PBEsol run on ZrN (space group Fm-3m), in uniaxial strain normal to (110), lateral lattice held (remark: not checked against measurements; in r2SCAN an instability sets in before the peak) finished: uniaxial-strain ideal strength σ_ideal at the first Cauchy stress maximum = 50.7 GPa, critical engineering strain ε_c at peak tensile stress = 27 %
r²SCAN run on SiC (space group F-43m, no. 216), in uniaxial strain normal to (111), lateral lattice held (remark: not checked against measurements) finished: uniaxial-strain ideal strength σ_ideal at the first Cauchy stress maximum = 47.7 GPa, critical engineering strain ε_c at peak tensile stress = 15 %, theoretical strength as a fraction of the constrained modulus = 0.083